Within PBEsol with a finer k-mesh on r2SCAN+rVV10 geometries, a shorted capacitor of polar (Pca21) Hf0.5Zr0.5O2 (111) between Ru(0001) electrodes (6 cation planes thick, ordered alloy, hcp Ru strained to fit the film, abrupt single-domain model, polarization counted from cubic fluorite, with 1 O added for each outermost cation at its top interface, polarized away from the top interface) (remark: not checked against measurements; includes any change in the interface's reconstruction) is found to have an energy change from the stoichiometric interface (relative to O2 at 0 K, uncorrected) of -2.23 eV per O added.